Calculated properties

We ran r²SCAN+U on the TaMnBa2O6 (110) surface (I4/mmm) (outermost layer MnTaO4, subsurface Ba2O2, from the bulk band edges) and found that its ionisation energy is 5.47 eV. When the CuLaBaS3 (001) surface (Pnma) (outermost layer Ba, subsurface S, from the bulk band edges) is calculated with HSE06, the ionisation energy is 4.03 eV.